- Sr₂C₃ [C2/m, no. 12], N_C: derived from HSE06, and from a hydrogen-like model (on r2SCAN+rVV10's band mass), and from the study of a defect (r2SCAN+rVV10, against HSE06's band edges) formation energy of the donor in its ionized state for EF at the bottom of the conduction band 0.75 eV
- LiCu2Cd4Ga3Se10 [C2], In on Cd's site: derived from HSE06, and from a hydrogen-like model (on r2SCAN's band mass), and from the study of a defect (r2SCAN, against HSE06's band edges) formation energy of the donor in its ionized state for EF at the bottom of the conduction band 0.12 eV
- Na₂PbS₂ [P3̄, no. 147], Cl_S: derived from HSE06, and from a hydrogen-like model (on r2SCAN's band mass), and from the study of a defect (r2SCAN, against HSE06's band edges) formation energy of the donor in its ionized state for EF at the bottom of the conduction band 1.37 eV
- Ca₂C₃ [C2/m, no. 12], N_C: derived from HSE06, and from a hydrogen-like model (on r2SCAN+rVV10's band mass), and from the study of a defect (r2SCAN+rVV10, against HSE06's band edges) formation energy of the donor in its ionized state for EF at the bottom of the conduction band 0.92 eV
- As₂O₃ (arsenious oxide) [Pccn, no. 56], F_O: derived from HSE06, and from the study of a defect (r2SCAN+rVV10, against HSE06's band edges, with one trapped carrier's self-interaction removed) formation energy of the donor in its ionized state for EF at the bottom of the conduction band 2.58 eV
- BaSr₃HfTiO₈ [Amm2, no. 38], La_Sr: derived from HSE06, and from the study of a defect (r2SCAN, against HSE06's band edges, with one trapped carrier's self-interaction removed) formation energy of the donor in its ionized state for EF at the bottom of the conduction band 0.21 eV
- ordered Cd₀.₈Zn₀.₂O [I4/m, no. 87], F_O: derived from HSE06, and from a hydrogen-like model (on r2SCAN+rVV10's band mass), and from the study of a defect (r2SCAN+rVV10, against HSE06's band edges) formation energy of the donor in its ionized state for EF at the bottom of the conduction band -0.89 eV
- AgHF2 [I4/mcm], Cd on Ag's site: derived from HSE06, and from a hydrogen-like model (on r2SCAN's band mass), and from the study of a defect (r2SCAN, against HSE06's band edges) formation energy of the donor in its ionized state for EF at the bottom of the conduction band 2.10 eV